Calculated properties

In experiments on Si (Fd-3m), the bulk modulus is 99 GPa (diamond).
Q: What does rSCAN give for diamond cubic Si (space group Fd-3m)?
A: The incompressibility is 97 GPa.

Task: estimate the DFT-LDA result for a 2D form of 1T-HfS2 (space group P-3m1, trigonal) (2-layer).
Answer: cleavage energy 0.20 J m⁻²

Q: What does MACE-MPA-0 (machine-learned potential) give for the (0001) surface plane of rh-In2O3 (film 9.8 angstroms in thickness)?
A: The surface energy per unit area is 1.13 J m⁻².

Q: What does DFT (PBE) give for Nb at the Ta position in a sheet of tantalum molybdenum selenide TaMoSe4 (16.7% Nb substitution)?
A: The vacuum work function is 5.42 eV.